DFT results

Task: estimate the PBEsol ΔSCF on r2SCAN+rVV10 geometries result for a surface Ni atom (bonded to 9 Ni, and to Mo of the adsorbate; level with the adsorbate-free surface's top heavy atom) beside the adsorbed product of the step MoO2Cl2 → MoO2Cl* + Cl* on adsorbate-free Ni(111) (1.20 nm⁻² coverage) (remark: its lab check passed, but had no case like this; the product may have lower forms; about the mean of a spin-split line).
Answer: Ni 2p3/2 chemical shift referenced to the substrate's own Ni 2p3/2 line 0.41 eV

Q: What does RPBE ΔSCF on r2SCAN+rVV10 geometries give for a surface Ni atom (bonded to 4 Si, and to Cl and W of the adsorbate; 0.2 Å above the adsorbate-free surface's top heavy atom) beside intact adsorbed WCl5 on NiSi(010) (clean surface, Pnma indexing, b = shortest axis) (0.89 nm⁻² coverage) (remark: its lab check passed, but had no case like this; the thin slab distorts; the surface is metastable, as it has a lower form; at best metastable, as a reacted form is lower)?
A: The Ni 2p3/2 chemical shift referenced to the substrate's own Ni 2p3/2 line is -0.77 eV.

Q: What does RPBE ΔSCF on r2SCAN+rVV10 geometries give for a Ni atom (in C3NiO3; bonded to 3 C, and to 3 W of the surface) of the adsorbed product of the step Ni(CO)4 → Ni(CO)3* + CO* on adsorbate-free W(110) (0.88 nm⁻² coverage) (remark: not checked against measurements; the product may have lower forms; less sure for a transition metal in a compound)?
A: The shift in Ni 2p3/2 core ionisation energy (binding energy plus adsorbate-free surface work function) relative to nickel attached to 4 C in Ni(CO)$_4$ gas is -3.48 eV.